First-principles data

Ni2Pd8Ga (C2/m) | PET-OMat-S (machine-learned potential) | bulk modulus: 164 GPa
Fe5Ir (#65), at 7.5 GPa | r²SCAN | net magnetic moment: 2.4 μB per atom
K2Sb2SSe3 (#1) | SevenNet-l3i5 (machine-learned potential) | volume: 34 Å³ per atom
Ca2MgMoO6 (#2), on the lattice of Sr2MgMoO6 | GGA-PBEsol (remark: doubtful) | median energy of the optical transitions: 6.766 eV
YSc2GaN4 (#8) | SOGGA11 | mean electron effective mass: 0.33 electron masses
HfFeRhIn (P-42m) | HSE | density of states within about 0.4 eV of the Fermi level: 0.090 states/eV per atom
Ag4SnSiS6 (#8) | HSE | theoretical smallest direct gap: 1.103 eV
Sc2Ni4SiGeC2 (Amm2) | r²SCAN | formation energy: -0.5 eV per atom